Simulation summary

At the HISS level, V_O defect in the interface region of a-Al2O3 on a-In3GaZn2O8 (2.0 Å from interface 1 in a-Al2O3, coordinated by 2 Al and 1 In) (remark: one site in one model; shallow levels aren't counted; a nearby site is lower; a lower state of another sort isn't counted; a lower structure may be missing) shows a stable charge across the gap of amorphous In3GaZn2O8 of 2 e.
According to PBEsol, the band of the antisymmetric deformation of CH3 bonded to three Ru (the higher in wavenumber of 2 such; one mode per cell) at the reacting site before the step Me* + H* → CH4 (earlier: CH4 dissociates at a bond to H) on Ru(0001) (clean) (slab model with a cell area of 1.0 nm²) (remark: such values missed their lab check in r2SCAN+rVV10) has a harmonic wavenumber of 1267 cm-1.
At the HSE06 ΔSCF on r²SCAN geometries level, interstitial N in beta-Si3N4 [P63/m] (charge -3, atom: N with 2 Si at 1.64 Å, 4.4 Å from the defect) (remark: such values missed their lab check) shows a core-level N 1s binding-energy shift (relative to the same site in the perfect crystal) of -3.27 eV and a core-level N 1s binding-energy shift (relative to the mean over N's sites in the perfect crystal) of -3.58 eV.
According to ωB97M-V//ωB97X-D3(BJ), cleavage of free SiHFI⁺ into SiHI and F with the charge retained on the F fragment (remark: not checked against measurements) has a dissociation energy at 0 K of 14.70 eV.
At the RPBE ΔSCF on r²SCAN+rVV10 geometries level, an O atom (bonded to C and Ge; O-C 1.41 Å, O-Ge 1.88 Å) of gaseous bis(1-dimethylamino-2-methyl-2-propoxo)germanium (Ge(dmamp)2) (free molecule) shows a core-level O 1s binding energy (from the vacuum level, calibrated to one measured line) of 535.44 eV and a core-level O 1s binding-energy shift (relative to O bonded to 2 H in gaseous H2O) of -4.46 eV.
According to r²SCAN + transition-state theory with a kT/h prefactor, N_2O≡Si dangling bond near the Si(001)/Si4O5N2 interface (1.9 Å into the amorphous Si4O5N2 from interface 1, total charge +1, reaction: Si-H + H on an anion → bare Si + H2) (remark: one path at one site in one model; the bonds that change differ from those named; the reactants have a lower arrangement; not checked against measurements) has a log10 of the zero-point-corrected forward rate per second (at 125 °C) of 4.5 and a log10 of the zero-point-corrected forward rate per second (at 400 °C) of 8.2.
According to DD-r²SCAN, an oxygen atom occupying a nitrogen lattice site next to an oxygen atom occupying a nitrogen lattice site in zincblende boron nitride (minimum-energy configuration at every charge state) (remark: the pair may not be bound; not checked against measurements) has a lowest principal value of the elastic dipole (positive if it expands the crystal) (charge +2, Fermi level at the valence band top) of 2.7 eV, a middle principal value of the elastic dipole (positive if it expands the crystal) (charge +2, Fermi level at the valence band top) of 3.0 eV and a highest principal value of the elastic dipole (positive if it expands the crystal) (charge +2, Fermi level at the valence band top) of 3.7 eV.
At the r2SCAN level, an H atom (neighbours Zn at 1.64 Å (which has 4 O), Zn at 1.77 Å (3 O); nearest O at 2.57 and 2.67 Å) at an O vacancy holding one H (charge -1; as H on metal; the missing O was bonded to 1 In, 1 Ga and 2 Zn; nearest metals Zn at 1.9 Å, Zn at 2.1 Å, In at 2.7 Å, Ga at 2.7 Å and Zn at 3.1 Å) in non-crystalline InGaZnO4 (remark: such values missed their lab check, which had only other elements; a learned potential made the glass; metals trap two of the electrons, and in HSE06 such forms are almost never as stable as charge +1) shows a quadrupole coupling C_Q of ²H of 0.060 MHz and a field-gradient asymmetry η of 0.21.
At the r²SCAN with HSE06 band edges level, a gallium atom occupying a carbon lattice site in 3C-carborundum (best-case growth conditions for incorporation, μ_Ga = 0 eV and μ_C = -0.59 eV with the elemental standard states as zero) (remark: not converged with the cell's size; an unsure finite-size correction; not checked against measurements) shows a formation energy with Fermi level at valence band top (charge +3) of 3.68 eV.
According to r2SCAN, an O atom (bonded to 1 In, 1 Ga and 1 Zn at 1.79 to 2.08 Å) in amorphous multicomponent oxide with In, Ga and Zn cations in a mole ratio of 2:1:1 (quenched structure 5, no defects) (remark: such values missed their lab check; a learned potential made the glass) has a quadrupole coupling C_Q of ¹⁷O of 4.55 MHz and a field-gradient asymmetry η of 0.48.
According to HSE06 on r²SCAN geometries, an O atom (bonded to 2 In and 2 Zn; 3.40 Å from the defect) at interstitial H (charge -1; as H on metal; nearest metals Zn at 1.6 Å, In at 2.1 Å, In at 2.3 Å, Zn at 2.6 Å and Zn at 3.1 Å) in amorphous ternary oxide containing indium and zinc in a mole ratio of 1 to 1 (remark: such values missed their lab check; a learned potential made the glass; usually not the lowest form at this charge; includes a lasting rearrangement of the glass) has a quadrupole coupling C_Q of ¹⁷O of -1.84 MHz.
At the r²SCAN-D4/SMD//B3LYP-D4 level, water-induced Ge–H bond scission in the GeH(GeH3)2–H cluster model of Ge in aqueous media (neat H₂O, direct path not via an adduct, 4 added explicit H₂O) (remark: this method missed its lab check; the change with temperature is unreliable; ωB97M-V's barriers for Ge and SiGe are far above those from measured etch rates) shows a log10 of the Eyring rate per bond in s⁻¹ (80 °C, in pure water) of -13.4 and a log10 of the Eyring rate per bond in s⁻¹ (160 °C, in pure water) of -10.4.
According to r2SCAN, an O vacancy near the interface of amorphous HfO2 on amorphous InGaZnO4 (1.5 Å into the amorphous HfO2 from interface 2, total charge 0, reaction: the O vacancy + H2 → 2 H on its cations) (remark: one path at one site in one model; the reactants have a lower arrangement; not checked against measurements) has a forward barrier of 0.46 eV and a reaction energy (final less initial state) of -0.57 eV.
According to PBEsol, NaPd3H2 [Cmmm] (r2SCAN-relaxed structure, c < a < b) has a ballistic conductance per area (across the (001) plane) of 0.652 ×10¹⁵ S/m², a ballistic conductance per area (across the (100) plane) of 0.390 ×10¹⁵ S/m², a ballistic conductance per area (across the (010) plane) of 0.493 ×10¹⁵ S/m², a ballistic conductance per area (across the (110) plane) of 0.399 ×10¹⁵ S/m², a ballistic conductance per area (across the (101) plane) of 0.612 ×10¹⁵ S/m² and a ballistic conductance per area (across the (011) plane) of 0.630 ×10¹⁵ S/m².
According to r²SCAN ΔSCF, Co on Al's site in alpha-Al2O3 [R-3c] (charge 0, atom: O with 3 Al at 1.86 to 1.98 Å and 1 Co at 1.93 Å, 1.9 Å from the defect) (remark: such values missed their lab check) has a core-level O 1s binding-energy shift (relative to the perfect crystal) of 0.02 eV, an initial-state part of the O 1s shift (relative to the perfect crystal) of 0.46 eV and a final-state (screening) part of the O 1s shift (relative to the perfect crystal) of -0.44 eV.
According to ωB97M-V//ωB97X-D3(BJ), the gas-phase ion-pair formation e⁻ + NHEt → CH2=NH⁺ + CH3⁻ + e⁻ (parent molecule: ethylaminyl radical) (remark: not checked against measurements) has a thermochemical threshold energy at 0 K of 10.66 eV.
At the r²SCAN+rVV10 level, P21/c-phase Hf0.5Zr0.5O2 doped with silicon (6.25% of cations) and containing uncompensated oxygen vacancies (3.12% of oxygen sites) (fully relaxed, single Hf15Zr15Si2O62 SQS) shows a mean Born effective charge of Si of 3.24 e, a mean Born effective charge of Hf of 5.21 e, a mean Born effective charge of Zr of 5.17 e and a mean Born effective charge of O of -2.62 e.
At the HSE06 level, V_O in a-In-Ga-Zn-O (In:Ga:Zn = 3:1:2) (averaged over 3 sites with 2 In and 1 Ga around the O site) (remark: a learned potential made the glass; not checked against measurements) shows a lowest single-hop barrier (charge +2, the vacancy moves) of 0.64 eV.
At the detailed balance with unit sticking on optB88-vdW//rev-vdW-DF2 level, SiF2I2 adsorbed on the Co/Si-terminated CoSi(100) surface (remark: the same calculation in rev-vdW-DF2 missed its lab check on binding energies) shows a log10 of the desorption rate constant in s⁻¹ (200 °C) of 4.1, a log10 of the desorption rate constant in s⁻¹ (300 °C) of 6.3 and a log10 of the desorption rate constant in s⁻¹ (400 °C) of 7.8.
According to r²SCAN+rVV10, wurtzite AlN with Gd on 33.3% of the cation sites ((0001) film at +2% biaxial strain, one quasi-random Al32Gd16N48 cell, lowest unconstrained path found for polarization reversal in 48 formula units) (remark: 4f levels left out) has a volume per cation site (at the transition state) of 26.53 Å³, a c/a ratio (at the transition state) of 1.536 and a computed band gap (at the transition state) of 2.68 eV.
At the ωB97M-V//ωB97X-D3(BJ) level, the gas-phase dissociative electron attachment e⁻ + MoOCl(NMe2) → MoOCl⁻ + NMe2 (remark: not checked against measurements; a ground state's spin is unsure) shows a thermochemical threshold energy at 0 K of 1.78 eV.
At the r²SCAN+rVV10 level, o-ZrO2 (Pca21) with 6.25 cation % La filled layer by layer into adjacent cation planes stacked along [001] and compensating vacancies at 1.56% of the O positions (zero stress, Zr30La2O63 supercell, homogeneous polarization switching via the tetragonal phase) (remark: this method missed its lab check; real films switch at far lower fields) shows an intrinsic coercive field from the path's steepest slope (forward) of 11.3 MV/cm and an intrinsic coercive field from the path's steepest slope (backward) of 6.0 MV/cm.
According to rev-vdW-DF2, N(CH3)2 adsorbed on Al-terminated θ-CuAl2(001) precovered with 13.7 O per nm² (1.46 nm² cell) (remark: this method missed its lab check on clean surfaces; the surface itself rearranges; the layer rearranges into a lower form than its reference; the layer has a lower arrangement that the search missed; may include a further rebuilding of the surface) has a formation energy (against CH4(g), NH3(g) and H2(g)) of -0.18 eV and a change in adsorption energy from the clean surface (positive if weaker) of -1.03 eV.
According to r2SCAN, an O atom (bonded to 1 In and 3 Zn; to 1 In and 2 Zn without the defect; 3.10 Å from the defect) at an O vacancy (charge 0; the missing O was bonded to 2 In and 2 Zn; nearest metals Zn at 1.7 Å, In at 1.8 Å, In at 2.0 Å, Zn at 2.4 Å and Zn at 3.1 Å) in amorphous multicomponent oxide with In, Ga and Zn cations in a mole ratio of 5:1:6 (remark: such values missed their lab check; a learned potential made the glass) has a quadrupole coupling C_Q of ¹⁷O of 3.96 MHz and a field-gradient asymmetry η of 0.64.
According to r²SCAN+rVV10, V/1T-PtSe2 monolayer with one upper-face Se monovacancy (one V atom, no substrate) (adsorption site on approach from below) has a Bader charge of V of 1.06 e, a Hirshfeld moment of V of 3.01 μB, a net spin moment of 3 μB and a shortest V-Se distance of 2.49 Å.
At the PBEsol on HSE06 geometries level, a sulfur atom occupying an oxygen lattice site in monoclinic hafnium(IV) oxide (charge +1, spin 1/2, on the O site with 3 Hf at a mean 2.08 Å, about C1 symmetry, nucleus: O with 3 Hf at 2.07 to 2.14 Å, 2.58 Å from the atom with the most spin) (remark: this charge is never the stable one) shows an isotropic ¹⁷O hyperfine coupling a of -4.36 MHz, an axial ¹⁷O hyperfine coupling b (A∥ = a + 2b) of -5.30 MHz, a quadrupole coupling eQVzz/h of ¹⁷O of -1.11 MHz and a net spin on the atom (in its Voronoi cell) of 0.034 electrons.
At the HSE06-D3(BJ)//r²SCAN+rVV10 level, the reaction [C2H3O2]* + Hf(MeCp)2Me2 → Me* + [C2H3O2]Hf(MeCp)2Me (Hf(MeCp)2Me2 = dimethylbis(methylcyclopentadienyl)hafnium) at a full inhibitor layer of acetic acid (bound by AcOH + OH* → C2H3O2* + H2O; 3.4 per nm²), less one molecule per cell, on a-SiO2 with a surface OH coverage of 4.1 per nm² (1.45 nm² periodic slab model) (remark: not checked against measurements; from a constrained structure, not a true saddle; one patch of a glass that a learned potential made; the slab has a lower form) shows a transition-state energy (relative to the separated reactants) of 0.52 eV and an activation barrier (from the adsorbed state) of 1.37 eV.
At the r2SCAN level, hydrogen at an interstitial site in trimolybdenum silicide [Pm-3n] (another low-energy site, H coordinated by 3 Mo and 1 Si, 1.75 Å from the closest ideal Si lattice site) (remark: rough, from a coarse k-mesh) shows a relaxation volume of 2.8 Å³.
At the PBEsol (partly with r²SCAN force constants) + T-matrix and Boltzmann transport level, iron at an interstitial site in wurtzite aluminium nitride (neutral charge state, spin moment 2 μB, orientationally averaged) (remark: the same calculation in r2SCAN missed its lab check; leaves out scattering by the defect's spin or reorientation) shows a threshold defect concentration (lowering the lattice thermal conductivity at 300 K by 10%) of 3.7e+18 cm⁻³ and a threshold defect concentration (lowering the lattice thermal conductivity at 300 K by 50%) of 5.4e+19 cm⁻³.
At the harmonic transition-state theory on RPBE//rev-vdW-DF2 level, CH3CH(CH2)CH3_ads → CH3C(CH2)CH3_ads + H_ads on aluminum-terminated Al3Ta(110) shows a log10 of the forward rate constant in s⁻¹ (200 °C) of 3.5, a log10 of the forward rate constant in s⁻¹ (300 °C) of 5.2, a log10 of the forward rate constant in s⁻¹ (400 °C) of 6.4 and a log10 of the backward rate constant in s⁻¹ (300 °C, per site at unit coverages) of 10.3.
At the transition-state theory on HSE06-D3(BJ)//r²SCAN+rVV10 level, the reaction O-H* + HfCp2Cl2 → O-Hf(C5H5)2Cl* + HCl (HfCp2Cl2 = dichlorobis(cyclopentadienyl)hafnium) on a-WO3 surface (4.1 OH nm⁻²) representing the native oxide of tungsten (1.46 nm² periodic slab, gas held at 10 Pa) (remark: not checked against measurements; a structure isn't fully relaxed; one patch of a glass that a learned potential made) shows a Arrhenius activation energy of desorption of the gaseous product (250 °C) of 0.51 eV and a log10 of the rate constant of desorption of the gaseous product in s⁻¹ (250 °C) of 10.4.
At the r²SCAN-D4//ωB97X-D3(BJ) level, the reaction Mo(C4H6)(CO)(g) + e⁻ → Mo(C4H6)⁻(g) + CO⁺(g) + e⁻ (ligand: butadiene) (remark: not checked against measurements; a ground state's spin is unsure) shows a thermochemical threshold energy at 0 K of 15.47 eV.